DFT results

rhombohedral GaBiTe2(10-10) surface in R-3m, 7.6-Å-thick slab by PET-MAD-S 1.6 (machine-learned potential) -> surface energy 0.3 J/m2
monoclinic Pd2Au2Ag3(110) surface in C2/m, 11.0-Å-thick slab by LDA (remark: doubtful: it includes the strain energy of another functional's geometry) -> surface energy 1.7 J/m2
cubic tantalum(II) oxide (TaO) in Pm-3m, (110) facet, 15.8-Å-thick slab by HISS (remark: doubtful: it includes the strain energy of another functional's geometry) -> surface energy 3.1 J/m2
orthorhombic ordered Ta0.5Nb0.5Mo(010) surface in Cmm2, 9.2-Å-thick slab by rev-vdW-DF2 (remark: doubtful: it includes the strain energy of another functional's geometry) -> surface energy 2.8 J/m2
orthorhombic CoNiB(010) surface in Fdd2, 9.2-Å-thick slab by LDA (remark: doubtful: it includes the strain energy of another functional's geometry) -> surface energy 2.8 J/m2
orthorhombic copper indium ditelluride (CuInTe2) in Pmn21, (100) facet, 4.4-Å-thick slab by PET-OMat-S+D3(BJ) (machine-learned potential) -> surface energy 0.4 J/m2
Sc4In2O in I4/mmm, (001) surface, 7.5 Å film by vdW-DF (remark: doubtful: it includes the strain energy of another functional's geometry) -> surface energy 0.8 J/m2
tetragonal BaAg3Sn(100) surface in I4mm, 9.9-Å-thick slab by HSE (remark: doubtful: it includes the strain energy of another functional's geometry) -> surface energy 0.7 J/m2